With ωB97M(2)//PBE0-D3(BJ), we obtain for the gas-phase reaction RhO2 → RhO + O (remark: not checked against measurements) a molar enthalpy of reaction at 298 K of 465.2 kJ/mol.
With PBEsol on r2SCAN+rVV10 geometries, we obtain for a wurtzite Al$_{0.67}$Sc$_{0.33}$N(0001) capacitor with short-circuited Al(111) electrodes (8 cation planes thick, ordered alloy with zigzag chains of the rarer cation, fcc Al strained to fit the film, abrupt single-domain model, with 1/3 H added for each outermost cation at its top interface, at the bottom electrode) (remark: the same calculation in r2SCAN+rVV10 missed its lab check; an electrode reconstructed; includes any change in the interface's bonding) a change in electron barrier height on polarisation reversal (pointing away from the electrode minus towards it) of -0.30 eV.
Calculations on the reaction C=C + HF → C(F)-CH of one molecule with one C=C bond in hydrogen-containing amorphous carbon (36 at.% H, cell formula C$_{96}$H$_{54}$) (at one 1.37 Å bond picked for a low product, with the attacked C bonded to 1 H and 2 C, and the double bond's other C to 3 C at angles of 108° and 127° to the bond) with transition-state theory on r2SCAN+rVV10 (remark: not checked against measurements; the glass is a bond-switching model; no tunnelling or back reaction) yield a log10(A/s⁻¹) at 900 °C (ZPE term included in A) of 12.3.
Calculations on the reaction N-H* + HfCl4 → N-HfCl3* + HCl at a full inhibitor layer of butyltrihydroxysilane (bound by Si(nBu)(OH)3 + NH2* → SiC4H11O3* + NH3; 3.4 per nm²) on NH$_{2}$/NH-terminated amorphous Si$_{3}$N$_{4}$ (4.3 NH$_{2}$/nm², 4.3 NH/nm²) (1.16 nm² supercell, gas pressure 10 Pa) with transition-state theory on ωB97M-V//r2SCAN+rVV10 (remark: not checked against measurements; an unconfirmed saddle; its edge-sharing tetrahedra may be unusually reactive; one patch of a glass that a learned potential made; the separated products may be too high; the slab has a lower form; with estimated vibrations) yield a log10 of the net rate per site in s⁻¹ at 150 °C, ignoring competing reactions of -15.5, a log10 of the net rate per site in s⁻¹ at 250 °C, ignoring competing reactions of -11.6 and a log10 of the net rate per site in s⁻¹ at 350 °C, ignoring competing reactions of -10.0.
Calculations on the gas-phase reaction AlMe2Cl + HF → AlMeFCl + CH4 with PBE0-D3(BJ) (remark: not checked against measurements; the reactants first form a complex; the barrier from the reactants' complex may be much higher) yield a one-step enthalpic barrier at 298 K, measured from the isolated reactants of -27.0 kJ/mol and a ΔS$_{act}$ at 298 K, 1 bar (one step, reactants at infinite separation) of -143 J/(mol K).
Calculations on the dissociative attachment process e + AsHF → H⁻ + AsF in the gas phase with PBE0-D3(BJ)//ωB97X-D3(BJ) (remark: not checked against measurements) yield a 0 K thermochemical threshold energy of 2.14 eV.
Calculations on N vacancy close to the Al$_{0.25}$Ga$_{0.75}$N(0001)/Al$_{2}$O$_{3}$ interface (4.0 Å into the Al0.25Ga0.75N from interface 1, the Ga face, (0001), of Al0.25Ga0.75N against Al2O3, total charge +2, reaction: H in the N vacancy → the vacancy + H on a nearby anion) with r2SCAN + transition-state theory with a kT/h prefactor (remark: one path at one site in one model; not checked against measurements) yield an order of magnitude, log10(k/s⁻¹), of the forward rate with zero-point vibrational energy correction at 125 °C of -15.9 and an order of magnitude, log10(k/s⁻¹), of the forward rate with zero-point vibrational energy correction at 400 °C of -3.9.
With r2SCAN+rVV10, we obtain for a free-standing (001) film of 6 cation layers cut from monoclinic (P21/c) ZrO2 (at +3% biaxial strain, bare) (remark: not checked against measurements; the k-mesh can miss a band edge) a mean electron affinity χ of the two faces, referenced to the bulk conduction band minimum of 3.35 eV.
Calculations on a Cl atom (in AlClHO; bonded to Al) of the adsorbed product of the step O-AlCl2* + H2O → O-AlCl(OH)* + HCl (earlier: AlCl3 monomer binds at O-H and loses Cl as HCl) on α-cristobalite SiO2(101) with 4.9 single silanols per nm² (coverage 0.61 per nm²) with HSE06 ΔSCF on r2SCAN+rVV10 geometries (remark: not checked against measurements; the product may have lower forms) yield a Cl 2p3/2 BE shift (reference: Cl attached to Al in AlCl$_{3}$ vapor) of -1.29 eV.
With DFT (r2SCAN), we obtain for Si_2O≡Si dangling bond near the interface in Si(001)/SiO$_{2}$/HfO$_{2}$ (0.6 Å into the Si from interface 1, the upper (001) face of Si against SiO2, total charge 0, reaction: Si-F + H2O → Si-OH + HF) (remark: one path at one site in one model; not checked against measurements) an energy of the initial state with respect to a lone neutral passivated site and a free H$_{2}$O molecule of 1.00 eV, a saddle-point energy measured from the neutral passivated site and a gas-phase H$_{2}$O molecule at infinite separation of 2.22 eV and an energy of the final configuration relative to an isolated uncharged passivated centre and one H$_{2}$O molecule in vacuum of -0.54 eV.
Calculations on CH$_{3}$OH adsorbed on the Ir(111) surface with 1.9 preadsorbed EtCp ligands per nm² (surface cell area 1.61 nm²) with RPBE//rev-vdW-DF2 (remark: the same calculation in rev-vdW-DF2 missed its lab check on clean surfaces; the clean surface's cell may differ in width; it binds differently on the clean surface) yield a change in adsorption energy relative to the clean surface (positive = weaker binding) of 0.22 eV.
Calculations on a-InGaZnO (In:Ga:Zn = 3:1:1) with one O atom replaced by F (averaged over sites) with DFT (r2SCAN) (remark: a learned potential made the glass; not checked against measurements; some sites trap no further electrons; some of its traps are shallow in r2SCAN, and may ionise in a larger cell) yield a charge-state transition level (1+/1-) under the CBM of -1.20 eV.
Calculations on the decomposition of surface-bound SiCl$_{2}$ to surface-bound SiCl and chlorine adatom on Cu(111) with optB88-vdW//rev-vdW-DF2 (remark: the same calculation in rev-vdW-DF2 missed its lab check) yield an activation energy from the adsorbed reactant of 0.36 eV and an apparent activation barrier, referenced to the gas-phase reactant of -1.49 eV.
With r2SCAN on r2SCAN+rVV10 geometries, we obtain for a C atom (in CH3; bonded to 3 H, and to Al of the surface) of reacted AlMe3 (split into C2H6Al (on O) and CH3 (on Al)) on amorphous Al2O3 with 7.2 OH per nm² (coverage 0.90 per nm²) (remark: one small patch, and a learned potential made the glass; the surface is metastable, as it has a lower form; other products may be lower) a ground-state partial charge on C from Bader analysis of -0.61 e, a net Bader charge of the core-ionized carbon atom, core-hole charge included of -1.33 e and an extra electrons in the adsorbate's Bader volumes with the core hole relative to the ground state (overestimate of charge transfer) of 0.16.
Calculations on SiH$_{2}$Cl$_{2}$_ads → SiHCl$_{2}$_ads + H_ads on silicon-terminated Mo$_{3}$Si(110) with RPBE//rev-vdW-DF2 (remark: not checked against measurements) yield a reaction energy for separately adsorbed reactants and products of 0.24 eV.
Calculations on an O atom (bonded to 3 Ga; 2.33 Å from the defect) at interstitial H (charge +1; as a hydroxyl; nearest metals Ga at 2.4 Å, Ga at 2.5 Å, Ga at 2.5 Å, Ga at 2.6 Å and Zn at 2.8 Å) in amorphous InGaZnO4 of low density (5.24 g/cm³) with DFT (r2SCAN) (remark: not checked against measurements; a learned potential made the glass; without the cell's charged background, about 0.2 eV higher per unit of positive charge; with the core hole its sign may differ) yield an initial-state O 1s core-level binding energy shift relative to the O average in the defect-free film of 0.67 eV and an O 1s BE shift (initial state only, same atom, defective minus pristine) of 0.19 eV.
Calculations on the recoil ejection of Ge from the surface of bare Ge(100) p(2x2) slab with tilted dimers (primary knock-on atom: outermost Ge with 3 Ge–Ge bonds to the surface, 6.674 eV along the outward normal, 1.28 nm² simulation cell, 0 K, one trajectory) with r2SCAN molecular dynamics yield an E$_{⊥}$(Ge) at t = 13.92 fs of 5.85 eV, an E$_{⊥}$(Ge) at t = 25.88 fs of 4.55 eV, an E$_{⊥}$(Ge) at t = 42.75 fs of 3.03 eV, an E$_{⊥}$(Ge) at t = 63.22 fs of 2.09 eV, an E$_{⊥}$(Ge) at t = 82.89 fs of 1.59 eV and an E$_{⊥}$(Ge) at t = 109.53 fs of 1.15 eV.
With binary-encounter-Bethe (BEB) theory on Hartree-Fock orbitals with an ωB97M-V threshold, we obtain for gaseous InCl2(StBu) (name: (tert-butanethiolato)dichloroindium) (remark: not checked against measurements) a σ$_{max}$ (total electron-impact ionization) of 23.0 Å² and an electron impact energy at maximum σ$_{ion}$ of 74 eV.
Calculations on an ordered monolayer of the carboxylic acid C3H6O2 (R-COOH → RCOO* + H*, R = ethyl, H* on a surface anion) on bare m-HfO$_{2}$($\bar{1}$11) surface (packing density 2.29 molecules/nm², 1 per supercell) with r2SCAN+rVV10 on rev-vdW-DF2 geometries (remark: this kind of calculation missed its lab check; such changes were mostly too negative) yield a coating-induced work function change Δφ from the vacuum level shift under flat-band conditions of -1.43 eV.
Calculations on the transition state of the gas-phase reaction Hf(CH3)2Cp2 + Si(OH)(CH3)(OSiH3)2 → Hf(OSi(CH3)(OSiH3)2)(CH3)2Cp + CpH (singlet path; second reactant: a molecular model of a silanol beside a methyl; surface modeled: a low-k organosilicate) with ωB97X-D3(BJ) yield a r(H–C) for the bond being formed of 1.41 angstrom and a BO_Mayer(H–C) of the forming bond of 0.50.
Calculations on the first transition state in the aqueous cleavage of the Zr-O bond of Zr(OH)3-OZr(OH)3 (a cluster model of ZrO2) by two HF (3 further explicit waters, etchant at 1 mol/L, its parts already together, a path on which the metal first binds the new group; at this point: Zr-F forms and H transfer) with B3LYP-D4/C-PCM yield an internuclear distance of the scissile Zr–O bond to the leaving group of 2.051 angstrom, a magnitude of the imaginary frequency ν‡ of 416 cm^-1, a bond-forming Zr–F distance of 2.832 angstrom and a forming bond–leaving group bond angle of 54 °.
Calculations on an isolated pair of neutral Cs and Bi atoms (lowest electronic state found, head-on collision, by centre-of-mass energy) with scalar-relativistic Hartree-Fock (remark: not checked against measurements) yield a classical turning point at 300 eV of 1.078 angstrom, a classical turning point at 1000 eV of 0.803 angstrom and a classical turning point at 3000 eV of 0.585 angstrom.
Calculations on Gd-doped polar orthorhombic Hf$_{0.5}$Zr$_{0.5}$O$_{2}$ (Pca2₁) with Gd on 6.25% of cation sites and charge-compensating vacancies on 1.56% of O sites ((001) film, ε$_{xx}$ = ε$_{yy}$ = +3%, single SQS cell (Hf$_{15}$Zr$_{15}$Gd$_{2}$O$_{63}$)) with r2SCAN+rVV10 yield a density of 7.864 g/cm³ and an effective infrared-active mode frequency of 267 cm^-1.
Calculations on an isolated system of one neutral argon atom and one neutral tungsten atom (lowest electronic state found, relative to the separated-atom limit) with scalar-relativistic r2SCAN (remark: not checked against measurements) yield an interaction potential at an internuclear distance of 0.7 Å of 586.6 eV, an interaction potential at an internuclear distance of 0.8 Å of 357.7 eV and an interaction potential at an internuclear distance of 0.9 Å of 222.2 eV.